Computed values

Mn<sub>2</sub>GeO<sub>4</sub> [#55]
functional: r²SCAN+U
G-modulus: 73 GPa
elastic modulus: 194 GPa

Ni<sub>3</sub>WO<sub>6</sub> [#146]
functional: r²SCAN+U
G-modulus: 79 GPa
elastic modulus: 208 GPa

CoIrSe<sub>3</sub> [#14]
functional: r²SCAN+rVV10
G-modulus: 84 GPa
elastic modulus: 209 GPa

ZnRu<sub>2</sub>Te<sub>5</sub> [#44]
functional: r²SCAN+rVV10
G-modulus: 47 GPa
elastic modulus: 120 GPa

Lu<sub>2</sub>ZrN<sub>3</sub> [#139]
functional: r2SCAN
G-modulus: 166 GPa
elastic modulus: 394 GPa

MgZn<sub>5</sub>Be<sub>4</sub>S<sub>10</sub> [#8]
functional: r2SCAN
G-modulus: 43 GPa
elastic modulus: 109 GPa

LiBe<sub>3</sub>Al<sub>2</sub> [#194]
functional: PBEsol
G-modulus: 53 GPa
elastic modulus: 130 GPa

Sc<sub>2</sub>Ti<sub>2</sub>O<sub>7</sub> [#227]
functional: r2SCAN
G-modulus: 107 GPa
elastic modulus: 275 GPa

Sb<sub>4</sub>As<sub>2</sub>Te<sub>3</sub> [#5]
functional: r²SCAN+D4
G-modulus: 24 GPa
elastic modulus: 59 GPa

Sr<sub>2</sub>LaO<sub>3</sub> [#71]
functional: r²SCAN+rVV10
G-modulus: 62 GPa
elastic modulus: 156 GPa

NaAlSbAs3 [Pnma]
functional: r²SCAN+rVV10
G-modulus: 23 GPa
elastic modulus: 57 GPa

CaMn<sub>3</sub>O<sub>4</sub> [#221]
functional: r²SCAN+U
G-modulus: 77 GPa
elastic modulus: 197 GPa